1. β-Si3N4 (0001) facet functionalized with OH at 6.0/nm² and NH at 6.0/nm², In atom (bonded to 3 C, and to O of the surface) of intact adsorbed InMe3, coverage 0.67 per nm²: r2SCAN+rVV10 (remark: the surface is metastable, as it has a lower form) smallest bonded In–C distance 2.17 Å, distance from In to its farthest bonded C neighbor 2.19 Å, In–O bond length to the surface 2.40 Å, Δz above the uppermost heavy atom of the adsorbate-free surface 2.3 Å
2. surface-hydroxylated m-ZrO2(-111) (4.5 OH_br/nm²), In atom (bonded to 3 C, and to O of the surface) of intact adsorbed InMe3, coverage 0.75 per nm²: r2SCAN+rVV10 (remark: a bond of the surface opens) smallest bonded In–C distance 2.18 Å, distance from In to its farthest bonded C neighbor 2.26 Å, In–O bond length to the surface 2.23 Å, Δz above the uppermost heavy atom of the adsorbate-free surface 1.7 Å